Simulation summary

ωB97M-V/SMD//B3LYP-D4 run on aqueous-phase conversion of Sn(OH)3(OIn(OH)2(H2O)) and H3PO4 into P(O)(OH)2(OIn(OH)2(H2O)) and Sn(OH)4, undissociated molecules at 1 mol/L in pure water, no explicit solvent (remark: checked against only a few measurements) finished: free-energy change ΔG from reactants to products at 25 °C = -45.0 kJ mol⁻¹, electronic energy of reaction = -41.7 kJ mol⁻¹
ωB97M-V/SMD//B3LYP-D4 run on third transition state in the aqueous cleavage of the Si-O bond of Si(OH)3-OSiH3 (a cluster model of SiO2) by HF with HCl, 3 further explicit waters, etchant at 1 mol/L, its parts already together, associative path; at this point: Si-O breaks finished: Wiberg bond index of the Si–O bond to the leaving group = 0.20, charge of the central Si in Knizia's intrinsic atomic orbital scheme = 1.96 e, charge of the departing O atom in the intrinsic atomic orbital basis = -0.86 e
unimolecular rate theory on r²SCAN-D4//PBE0-D3(BJ) run on gaseous Si(CH3)3(N(CH3)2), 10 Pa in 100 Pa of N2 (remark: the same calculation in ωB97M-V missed its lab check on main-group rates; faster routes may be missing) finished: log₁₀ k_uni,tot (s⁻¹), upper bound for one-step decomposition at T = 100 °C = -24.1, log₁₀ k_uni,tot (s⁻¹), upper bound for one-step decomposition at T = 200 °C = -14.8, log₁₀ k_uni,tot (s⁻¹), upper bound for one-step decomposition at T = 300 °C = -8.8, log₁₀ k_uni,tot (s⁻¹), upper bound for one-step decomposition at T = 400 °C = -4.6, lower bound on decomposition temperature T_dec, defined by a total one-step unimolecular rate of 0.01 s⁻¹ = 480 °C
r²SCAN run on magnesium-doped wurtzite ZnO (16.7% of cation sites), (0001) film at -3% biaxial strain, one quasi-random Zn40Mg8O48 cell, single domain (remark: not checked against measurements) finished: C11 = 216 GPa, C12 = 136 GPa, C13 = 121 GPa, C33 = 275 GPa, C44 = 32 GPa
r²SCAN + Boltzmann transport with a constant mean free path run on PdAl2 (#225), r2SCAN structure (remark: this method missed its lab check) finished: normal Hall coefficient at 295 K (low field, negative for n-type conduction) = 0.535 ×10⁻¹⁰ m³/C
optB88-vdW on rev-vdW-DF2 geometries run on hydroxylated α-cristobalite SiO2(101) with 4.9 OH/nm² as single silanols, ordered monolayer of the aminosilane C16H37NSi (O-H* + R-SiMe2(NMe2) → O-SiMe2R* + HNMe2, R = dodecyl), 2.45 molecules per nm², 2 per cell (remark: this kind of calculation missed its lab check; such changes were mostly too negative) finished: WF shift vs. uncoated substrate (flat-band vacuum-level step) = -0.63 eV
CCSD(T)//PBE0-D3(BJ) run on gas-phase reaction Te(SiH3)2 → Te(SiH3) + SiH3 (remark: spin-orbit coupling is treated only roughly) finished: bond dissociation enthalpy at 298 K = 263.6 kJ mol⁻¹
LAK on r²SCAN geometries run on non-crystalline In–Ga–Zn oxide with [In]:[Ga]:[Zn] = 3:2:1, O atom (bonded to 1 In, 1 Ga and 1 Zn; 3.23 Å from the defect) at interstitial H (charge +1; as a hydroxyl; nearest metals Ga at 2.4 Å, Zn at 2.5 Å, Ga at 3.1 Å, In at 3.2 Å and Zn at 3.7 Å) (remark: such values missed their lab check; a learned potential made the glass) finished: ¹⁷O C_Q = -2.97 MHz
DD-RSH-CAM run on diamond cubic Si (#227), point defect Pb_Si finished: dNN(Pb–Si) at q = 0 = 2.55 Å, off-centre displacement of the Pb atom at charge 0 = 0.04 Å
r²SCAN run on B-doped SiGe (F-43m, 3.7×10²⁰ cm⁻³, 1.56% of Si sites substituted), ordered alloy, periodic array of neutral dopants, at the undoped r2SCAN lattice, no spin-orbit coupling (remark: not checked against measurements) finished: position of the L conduction-band minimum relative to Ec before doping = 0.421 eV, doping-induced shift of the L valley relative to the conduction band edge = -0.015 eV
r²SCAN+rVV10 run on HCl-adsorbed bixbyite In2O3(111) (3.4 HCl/nm², initially bare), removal of one surface atom as H2O(g), 1.78 nm² cell (remark: not checked against measurements; an upper bound) finished: energy required for removal at the least strongly held site found, any ligands being taken from the surface = 0.97 eV
r²SCAN+rVV10 on rescaled rev-vdW-DF2 geometries run on Si-terminated TaSi2(10-12) with one Ta atom 1.2 Å below the surface replaced by B, B relaxes off the site (remark: the same calculation in rev-vdW-DF2 missed its lab check on pure metals; metastable, as the impurity lies over 1 eV lower away from the site; reference state: metastable, as the impurity lies lower away from the site) finished: seg. energy (ref. like site at depth 4.2 Å, negative favors this site) = -1.41 eV
DFT-LDA run on layered hexagonal (held flat) GaN with Mg on 25% of the cation sites and Hf on 25% of the cation sites, stress-free, one quasi-random Ga24Mg12Hf12N48 cell (remark: not checked against measurements) finished: lattice parameter a = 3.472 Å, c-axis length = 4.477 Å
r²SCAN with HSE06 band edges run on wurtzite BeO (#186), point defect Mo_i (remark: a lower state may be missing; the carriers may be the host's own; a charge may not be stable; the guest may have taken a host atom's site; a further charge may be stable) finished: maximum stable charge state = 5 e
r²SCAN run on low-density a-InGaZnO4 (ρ = 4.75 g/cm³), O atom (bonded to 3 In; 3.38 Å from the defect) at an O vacancy holding one H (charge -1; as H on metal; the missing O was bonded to 2 In and 1 Zn; nearest metals In at 1.4 Å, In at 2.4 Å, Zn at 2.6 Å, Ga at 3.1 Å and In at 3.7 Å) (remark: such values missed their lab check; a learned potential made the glass; metals trap two of the electrons, and in HSE06 such forms are almost never as stable as charge +1) finished: ¹⁷O C_Q = 5.79 MHz, quadrupolar asymmetry = 0.71
B2GP-PLYP-D3(BJ)//ωB97X-D3(BJ) run on the gas-phase dissociative ionization e⁻ + IrO → Ir + O⁺ + 2 e⁻ (remark: not checked against measurements; includes a large, rough spin-orbit shift; a ground state's spin is unsure) finished: 0 K thermochemical threshold energy = 18.45 eV